α-Al2O3 (space group R-3c), La on Al's site next to interstitial O, charge -1, spin 1/2, about C1 symmetry, nucleus: O with 3 Al at 1.79 to 1.86 Å and 1 La at 2.55 Å, 2.13 Å from the atom with the most spin
functional: r²SCAN on HSE06 geometries
remark: this charge is never the stable one
quadrupole coupling eQVzz/h of ¹⁷O: 2.77 MHz
net spin on the atom (in its Voronoi cell): 0.058 electrons

HfO2 (space group Pca21), Ti on Hf's site next to interstitial O, charge +1, spin 1/2, about C1 symmetry, nucleus: O with 3 Hf at 2.05 to 2.13 Å and 1 Ti at 2.70 Å, 2.52 Å from the atom with the most spin
functional: r²SCAN on HSE06 geometries
remark: this charge is never the stable one; the electron may be partly the host's own
quadrupole coupling eQVzz/h of ¹⁷O: -1.13 MHz
net spin on the atom (in its Voronoi cell): 0.031 electrons